[r2SCAN-D4//ωB97X-D3(BJ)] gaseous TiF(OH), name: fluoro(hydroxo)titanium (remark: not checked against measurements): ionization energy without geometry relaxation = 7.48 eV, adiabatic ionization energy = 7.30 eV, electron affinity at the fixed neutral geometry = 0.50 eV, adiabatic electron affinity (EA_a) = 0.53 eV, VDE of the anion = 0.57 eV
[CCSD(T)//ωB97X-D3(BJ)] gaseous ZnCl(OSiH3), name: chloro(siloxo)zinc (remark: not checked against measurements): ionization energy without geometry relaxation = 11.08 eV, adiabatic ionization energy = 10.50 eV, electron affinity at the fixed neutral geometry = 0.24 eV, adiabatic electron affinity (EA_a) = 0.96 eV, VDE of the anion = 2.48 eV
[CCSD(T)//ωB97X-D3(BJ)] gaseous Nb(OH)3, name: trihydroxoniobium (remark: not checked against measurements; a ground state's spin is unsure): ionization energy without geometry relaxation = 6.40 eV, adiabatic ionization energy = 6.35 eV
[B2GP-PLYP-D3(BJ)//ωB97X-D3(BJ)] gaseous In(MeCp), name: (methylcyclopentadienyl)indium (remark: not checked against measurements): ionization energy without geometry relaxation = 8.12 eV